Computed values

La-substituted ZnO (P63mc, Zn-site dopant fraction 6.25%, dopant concentration 2.6×10²¹ cm⁻³), periodic array of neutral dopants, at the undoped r2SCAN lattice, no spin-orbit coupling by r²SCAN (remark: not checked against measurements) → Fermi energy above the conduction band edge for jellium doping of the pure host to the same electron density 1.785 eV
gas-phase dissociative ionization e⁻ + ZrCp2Cl → ZrCpCl + Cp⁺ + 2 e⁻ by PBE0-D3(BJ)//ωB97X-D3(BJ) (remark: not checked against measurements) → thermochemical threshold at 0 K 12.65 eV
gas-phase dissociative electron attachment e⁻ + AlMe(PH3) → Al(PH3) + CH3⁻ by ωB97M-V//ωB97X-D3(BJ) (remark: not checked against measurements) → thermochemical threshold at 0 K 2.92 eV
c-Si, complex formed by interstitial H and interstitial Fe, net spin 2 μB at charge +1 and 3 μB at charge 0, in a metastable form at charge +1 by HSE06 (remark: such values missed their lab check) → E(q = +1, Req of q = 0) − E(q = +1, Req of q = +1) 0.09 eV, S (q = +1, from the q = 0 geometry) 4.3, ħω_eff, charge state q = +1, along the +1/0 configuration coordinate 22 meV, E(q = 0, Req of q = +1) − E(q = 0, Req of q = 0) 0.10 eV, S (q = 0, from the q = +1 geometry) 4.4, ħω_eff, charge state q = 0, along the +1/0 configuration coordinate 22 meV
wurtzite BeO, Be-site C, charge -4, C relaxed off the site, like an interstitial beside a vacancy by GGA-PBEsol → 2nd shortest C–O distance, counting neighbors of C and of its unrelaxed position 2.78 Å, C–O stretching force constant for the 2nd nearest O atom among the neighbors of C and of its initial site 3.1 eV/Å², carbon–oxygen separation for the 3rd to 4th closest O atoms in the combined coordination environment of C and its starting site 2.93 Å, radial force constant for the 3rd to 4th shortest C–O contacts (counting O atoms neighbouring C or its unrelaxed site) 0.4 eV/Å²
gaseous AlMe2(NHtBu), name: (tert-butylamido)dimethylaluminium by ωB97M-V//ωB97X-D3(BJ) (remark: not checked against measurements; the ion is at best metastable) → adiabatic electron affinity Eea -0.35 eV, vertical detachment energy of the anion 0.35 eV
In-doped rutile TiO2 with 1 In replacing Ti and 1 interstitial H per 8 formula units, lowest arrangement found, stress-free, space group P1, the ideal rutile cell's axes a ≤ b, single domain at 0 K and fixed strain by r2SCAN+rVV10 with PBEsol's Born charges and ε∞ (remark: this method missed its lab check; undoped rutile TiO2 comes out much too soft) → lowest principal static dielectric constant 44.7, second-largest principal static dielectric constant 72.9, maximum principal static relative permittivity 126
sinoite (Si2N2O), O vacancy defect, charge +1, spin 1/2, about Cs symmetry, nucleus: O with 2 Si at 1.62 to 1.63 Å, 3.68 Å from the atom with the most spin, mean of 2 alike by HSE06 (remark: this charge is never the stable one) → principal component of A(¹⁷O) with the smallest absolute value -2.60 MHz, oxygen-17 hyperfine interaction tensor eigenvalue with the middle absolute value -2.67 MHz, largest-magnitude principal value of the ¹⁷O hyperfine tensor -3.84 MHz, core-polarization contribution to the ¹⁷O isotropic hyperfine coupling constant 0.23 MHz
InGaZnO4 in the amorphous phase, O atom (bonded to 1 In, 1 Ga and 2 Zn; 3.54 Å from the defect) at interstitial H (charge -1; as H on metal; nearest metals Ga at 1.6 Å, Zn at 1.8 Å, Zn at 2.9 Å, Zn at 3.2 Å and Zn at 3.3 Å) by HSE06 on r2SCAN geometries (remark: such values missed their lab check; a learned potential made the glass; the structure isn't a minimum in HSE06; usually not the lowest form at this charge) → NQCC C_Q for ¹⁷O 2.61 MHz
reaction Ru(chd)(CO)2* → Ru(CO)2* + chd* on Ru(10-15), chd: 1,3-cyclohexadiene by r2SCAN+rVV10//rev-vdW-DF2 (remark: the same calculation in rev-vdW-DF2 missed its lab check; the barrier may be far too high, as the path may not begin at the reactant's lowest pose) → intrinsic activation energy of the surface step, from the adsorbed reactant 0.97 eV
formation of [SnCl2(H2O)4]²⁺ from [SnCl(H2O)5]³⁺ and Cl⁻ in aqueous solution with release of H2O by LC-ωPBE-D3(BJ)/SMD//B3LYP-D4 with no outer waters (remark: the same calculation in ωB97M-V/SMD missed its lab check; the method's mean absolute error on like measurements is 8.8 log units) → log K for binding at 25 °C 18.8
hydroxylated α-Al2O3(0001), with 15.3 bridging OH per nm², C atom (in C13H17HfO; bonded to 3 H and C; C-C 1.50 Å) of the adsorbed product of the step O-H* + Hf(MeCp)2Me(OMe) → O-Hf(MeCp)2(OMe)* + CH4, coverage 0.73 per nm² by HSE06 ΔSCF on r2SCAN+rVV10 geometries (remark: not checked against measurements; the product may have lower forms) → core-level C 1s binding-energy shift (relative to C bonded to 3 H and C in gaseous Hf(MeCp)2Me(OMe)) -1.19 eV
pair of neutral Li and Tc atoms in vacuum, lowest electronic state found, spin-unrestricted by scalar-relativistic r2SCAN (remark: spin-contaminated, so the true ground state's may differ) → number of excess majority-spin electrons at a distance of 1.3 Å 2
Pd6 cluster on Cu(100), unreacted with the surface by GGA-PBEsol (remark: the same calculation in r2SCAN+rVV10 missed its lab check; a larger cell may hold a lower, longer shape) → energy of the heaped or upright form less the flat-lying form 1.04 eV
gaseous SbF, name: antimony monofluoride by r2SCAN-D4//ωB97X-D3(BJ) (remark: not checked against measurements) → vertical IE 8.78 eV, adiabatic ionisation energy 8.73 eV, vertical electron affinity EA_v 1.15 eV, adiabatic electron affinity Eea 1.23 eV, vertical detachment energy of the anion 1.29 eV
gaseous GeMe3Cl, name: chlorotrimethylgermane by ωB97M-V//ωB97X-D3(BJ) → energy change of the cation on relaxation from the neutral geometry -0.72 eV
self-trapped holes (a peroxide at charge +2) in amorphous In-Ga-Zn oxide (In:Ga:Zn = 2:3:1), on atoms within a few Å of an O site at the top of the valence band, originally bonded to Zn at 1.90 Å, Zn at 1.92 Å, In at 2.07 Å by HSE06 (relaxed in HSE06) (remark: a learned potential made the glass; not checked against measurements, and a related check on crystals missed; one site in one model) → (2+/0) level's depth below the conduction band minimum 1.66 eV, (2+/+) level's depth below the conduction band minimum 1.36 eV, (+/0) level's depth below the conduction band minimum 1.96 eV, (2+/0) level relative to the valence band maximum 0.93 eV, (2+/+) level relative to the valence band maximum 1.23 eV, (+/0) level relative to the valence band maximum 0.62 eV
amorphous In-Ga-Zn oxide (In:Ga:Zn = 2:1:1), O atom (of a hydroxyl; neighbours Ga at 2.12 Å (which has 6 O), In at 2.18 Å (6 O), In at 2.33 Å (6 O); H at 0.978 Å; 0.98 Å from the defect) at interstitial H (charge +1; as a hydroxyl; nearest metals In at 2.6 Å, In at 2.8 Å, Ga at 2.8 Å, In at 2.9 Å and Ga at 3.1 Å), 1 eV broadening, energy scale calibrated to ZnO's measured peak by r2SCAN with half a core hole (remark: such values missed their lab check; a learned potential made the glass) → photon energy at which the O K-edge absorption cross section first reaches 0.25 Mb 533.65 eV, O K-edge XAS centroid (528–548 eV) 539.92 eV, position of the 1st of 2 absorption peaks at the O K edge 535.8 eV, energy position of oxygen K-edge XANES peak 2 of 2 537.8 eV
bare Mo(110), reaction [C4H10O3P]* + Mo(CO)6 → [C4H10O3P]Mo(CO)5* + CO at a full inhibitor layer of butylphosphonic acid (bound by BuPO3H2 → PC4H10O3* + ½ H2; 5.9 per nm²), 1.54 nm² cell by r2SCAN+rVV10 (remark: not checked against measurements; from a constrained structure, not a true saddle) → saddle-point energy relative to the isolated reactants 5.95 eV, activation energy from the adsorbed state 6.32 eV
reaction Y(SH)3(g) + e⁻ → Y(SH)2⁻(g) + SH(g) by B2GP-PLYP-D3(BJ)//ωB97X-D3(BJ) (remark: not checked against measurements) → thermochemical threshold at 0 K 2.55 eV
gas-phase reaction [InBr3]2 → 2 InBr3 by CCSD(T)//PBE0-D3(BJ) → dissociation enthalpy at 298 K 113.7 kJ mol⁻¹
beta-Si3N4 (P63/m), Cd on Si's site by r2SCAN with HSE06 band edges + a polaron self-interaction correction (remark: such peaks were too low in GaN) → emission peak energy for radiative electron capture in charge state -1 3.14 eV
gas-phase dissociative electron attachment e⁻ + SiMe3(OH) → SiMe2(OH) + CH3⁻ by r2SCAN-D4//ωB97X-D3(BJ) (remark: not checked against measurements) → thermochemical threshold at 0 K 3.78 eV
bare Cu2O(111) surface, surface O atom (bonded to 4 Cu; 1.1 Å below the surface's top heavy atom; one of 4 alike) by PBEsol ΔSCF on r2SCAN+rVV10 geometries (remark: its lab check passed, but had no case like this; another termination may be more stable; the surface is metastable, as it has a lower form) → O 1s XPS binding energy on the vacuum scale with single-line experimental calibration 536.41 eV, binding energy offset of the oxygen 1s photoemission peak from the substrate's own peak 0.40 eV